{"formula": "zirconium phosphide (ZrP)", "sg": "R3m, no. 160", "xc": "r2SCAN", "density of states within about 0.2 eV of the Fermi level [states/eV per atom]": 0.225, "mean Fermi velocity [10⁵ m/s]": 3.538, "Drude plasma energy (mean over directions) [eV]": 1.947, "Drude plasma energy (in the basal plane) [eV]": 2.169, "Drude plasma energy (along c) [eV]": 1.400, "resistivity times mean free path, ρλ (mean over directions) [10⁻¹⁶ Ω m²]": 47.94}
{"formula": "V₈Pd intermetallic", "sg": "I4/mmm, no. 139", "case": "at 3 GPa", "xc": "r2SCAN", "density of states within about 0.2 eV of the Fermi level [states/eV per atom]": 0.988}
{"formula": "TiCu₂Al intermetallic", "sg": "Fm-3m, no. 225", "case": "biaxially strained by +1.6% in the (001) plane", "xc": "HSE06", "density of states within about 0.2 eV of the Fermi level [states/eV per atom]": 0.341, "mean Fermi velocity [10⁵ m/s]": 6.285, "energy relative to the unstrained cell [meV/atom]": 1.351, "mean in-plane stress, positive in tension [GPa]": 1.541}
{"formula": "TaRhNi", "sg": "P63/mmc", "xc": "WC", "remark": "doubtful", "density of states within about 0.2 eV of the Fermi level [states/eV per atom]": 0.421}
{"formula": "Ag2AlIn", "sg": "R3m", "xc": "WC", "density of states within about 0.2 eV of the Fermi level [states/eV per atom]": 0.300, "mean Fermi velocity [10⁵ m/s]": 11.92}
{"formula": "Pt₂Au intermetallic", "sg": "Immm, no. 71", "xc": "AM05", "density of states within about 0.2 eV of the Fermi level [states/eV per atom]": 1.388, "mean Fermi velocity [10⁵ m/s]": 3.374}
{"formula": "HfAl intermetallic", "sg": "Cmcm, no. 63", "case": "constrained to the HfNi lattice", "xc": "LDA", "density of states within about 0.2 eV of the Fermi level [states/eV per atom]": 0.572, "mean Fermi velocity [10⁵ m/s]": 4.771}
{"formula": "ErCoAg intermetallic", "sg": "Imma, no. 74", "case": "constrained to the ErCoZn lattice", "xc": "HSE06", "density of states within about 0.2 eV of the Fermi level [states/eV per atom]": 0.491, "spin polarisation near the Fermi level [%]": 4.12, "largest spin moment on one atom [μB]": 2.837}
{"formula": "Ni₂La₂AsP", "sg": "P-6m2, no. 187", "xc": "HISS", "density of states within about 0.2 eV of the Fermi level [states/eV per atom]": 0.134}
{"formula": "zirconium copper silicide (ZrCu₂Si₂)", "sg": "I4/mmm, no. 139", "xc": "OFR2", "density of states within about 0.2 eV of the Fermi level [states/eV per atom]": 0.259}
{"formula": "PbGeTe4", "sg": "I422", "case": "-0.5% biaxial strain in the (001) plane", "xc": "LDA", "density of states within about 0.2 eV of the Fermi level [states/eV per atom]": 0.244, "energy relative to the unstrained cell [meV/atom]": 0.471, "mean in-plane stress, positive in tension [GPa]": -0.458}
{"formula": "Mg₂PtCu intermetallic", "sg": "Fm-3m, no. 225", "xc": "HSE06", "density of states within about 0.2 eV of the Fermi level [states/eV per atom]": 0.270, "mean Fermi velocity [10⁵ m/s]": 11.98}
{"formula": "HfTiAu2", "sg": "P4mm", "case": "at 2.5 GPa", "xc": "PBEsol", "density of states within about 0.2 eV of the Fermi level [states/eV per atom]": 0.507, "mean Fermi velocity [10⁵ m/s]": 4.429}
{"formula": "Ag₂Cu₃In intermetallic", "sg": "P-62m, no. 189", "xc": "r2SCAN", "density of states within about 0.2 eV of the Fermi level [states/eV per atom]": 0.289, "Drude plasma energy (mean over directions) [eV]": 7.795, "Drude plasma energy (in the basal plane) [eV]": 7.147, "Drude plasma energy (along c) [eV]": 8.950, "resistivity times mean free path, ρλ (mean over directions) [10⁻¹⁶ Ω m²]": 9.550, "resistivity times mean free path, ρλ (in the basal plane) [10⁻¹⁶ Ω m²]": 11.05}
{"formula": "V₄C₂SSe", "sg": "P-6m2, no. 187", "xc": "PBEsol", "density of states within about 0.2 eV of the Fermi level [states/eV per atom]": 0.649, "shear modulus (Hill average) [GPa]": 109.1, "Young's modulus (Hill average) [GPa]": 278.7, "elastic constant C11 [GPa]": 342.3, "elastic constant C12 [GPa]": 103.7, "elastic constant C13 [GPa]": 162.6}
{"formula": "Mg₆CuAg intermetallic", "sg": "I4/mmm, no. 139", "xc": "MN12-L", "density of states within about 0.2 eV of the Fermi level [states/eV per atom]": 0.327}